compound; symmetry; case; functional; remark; result; lab value
PbTiO₃; No. 11; -; PBEsol; -; "direction-averaged optical dielectric constant 5.460; isotropically averaged refractive index n(λ → ∞) 2.337"; PbTiO3 (P4mm): electronic permittivity 7 (300 K), refractive index 2.6977 (at 589 nm)
NaAgLiRhH6; P3m1; -; PBEsol; -; "direction-averaged optical dielectric constant 4.122; isotropically averaged refractive index n(λ → ∞) 2.030; optical birefringence (extraordinary minus ordinary) -0.355"; -
CsRbKNaS₂; No. 25; -; r2SCAN+D3(BJ); -; "direction-averaged optical dielectric constant 3.389; isotropically averaged refractive index n(λ → ∞) 1.841"; -
Cs₂K₂ZnAs₂; No. 166; -; PBEsol; doubtful; "direction-averaged optical dielectric constant 5.362; isotropically averaged refractive index n(λ → ∞) 2.316"; -
BaSrPCl; R3m; -; r²SCAN; -; "direction-averaged optical dielectric constant 4.906; isotropically averaged refractive index n(λ → ∞) 2.215"; -
KRbMgZn₂Se₄; No. 8; -; r2SCAN+D4; -; "direction-averaged optical dielectric constant 4.717; isotropically averaged refractive index n(λ → ∞) 2.172"; -
Sr₂Nb₂S₇; No. 36; -; PBEsol; doubtful; "direction-averaged optical dielectric constant 13.89; isotropically averaged refractive index n(λ → ∞) 3.727"; -
AgRhS₂; No. 164; lattice parameters set to NaRhS₂ values; r2SCAN+D3(BJ)-ATM; doubtful; "direction-averaged optical dielectric constant 19.08; isotropically averaged refractive index n(λ → ∞) 4.368"; -